Computed values

Nd₂Rh₃Al₉ (Cmcm, no. 63) by the free ion's multiplets → effective magnetic moment of the free f ion at room temperature 3.7 Bohr magnetons
PrNdSb4 (C2/m) by the free ion's multiplets → effective magnetic moment of the free f ion at room temperature 3.6 Bohr magnetons